compound	symmetry	method	result
NbZn2	P63/mmc	r2SCAN	avg. Bader vol. (Nb) 16.7 Å^3; avg. Bader vol. (Zn) 13.8 Å^3
Ba2InBi3	Pnma	r²SCAN+rVV10	avg. Bader vol. (Ba) 30.3 Å^3; avg. Bader vol. (In) 28.0 Å^3; avg. Bader vol. (Bi) 44.2 Å^3
Ba2PdCuBi2	P-6m2	r²SCAN+rVV10	avg. Bader vol. (Ba) 28.7 Å^3; avg. Bader vol. (Pd) 27.5 Å^3; avg. Bader vol. (Cu) 22.4 Å^3; avg. Bader vol. (Bi) 38.8 Å^3
Ca2YScS4	P2/m	r2SCAN	avg. Bader vol. (Ca) 13.0 Å^3; avg. Bader vol. (Y) 14.9 Å^3; avg. Bader vol. (Sc) 11.5 Å^3; avg. Bader vol. (S) 28.8 Å^3